Simulation summary

An In atom (bonded to 5 O; 3.87 Å from the defect) at an O vacancy holding one H (charge +1; as H on metal; the missing O was bonded to 2 In and 1 Ga; nearest metals In at 2.0 Å, In at 2.2 Å, Ga at 2.9 Å, Ga at 3.1 Å and Zn at 3.2 Å) in low-density amorphous InGaZnO$_4$ (5.53 g/cm³) was studied in DFT (r2SCAN) (remark: such values missed their lab check, which had only other elements; a learned potential made the glass), where its ¹¹⁵In nuclear quadrupole coupling constant (C_Q) equals -230 MHz and its asymmetry parameter of the nuclear quadrupole interaction equals 0.69.